formula & space group & functional & B$_0$ [GPa] \\
\hline
C$_{12}$H$_8$MnN$_4$S$_2$ & No. 15 & r2SCAN+rVV10 & 13 \\
In2F3 & P-1 & r²SCAN & 33 \\
Y$_2$Zr & No. 139 & r²SCAN & 40 \\
C$_{10}$H$_8$N$_2$Se & No. 2 & r2SCAN+rVV10 & 12 \\
Co$_2$PdSc$_3$ & No. 123 & r²SCAN & 108 \\
Be$_{13}$Sc & No. 226 & r²SCAN & 115 \\
GaHf$_2$Zn$_2$ & No. 65 & r²SCAN & 124 \\
La6SnGe & P4/mmm & r²SCAN & 45 \\